According to LAK on r2SCAN geometries, an O atom (bonded to 3 In and 1 Zn; 3.20 Å from the defect) at an O vacancy (charge +2; the missing O was bonded to 3 In; nearest metals In at 2.3 Å, In at 2.5 Å, In at 2.7 Å, In at 3.2 Å and Ga at 3.5 Å) in a-InGaZnO4 cooled at a rate of 270 × 10¹² K/s (remark: such values missed their lab check; a learned potential made the glass) has a ¹⁷O NMR quadrupolar coupling parameter C_Q of -2.27 MHz.